First-principles data

r2SCAN gives Cd2Ge2AsP3 in C2 an incompressibility of 71 GPa. the RPA on the volume (on r2SCAN's orbitals) gives Cr3GaN in P-4m2 a V0 (RPA) of 12.23 Å3/atom. r2SCAN predicts that BiNbO4 in Pnna has a shear modulus of elasticity of 35 GPa and a Young modulus of 92 GPa. r2SCAN predicts that TaNbO4 in I41 has a net magnetization of 0.0 Bohr magnetons per atom.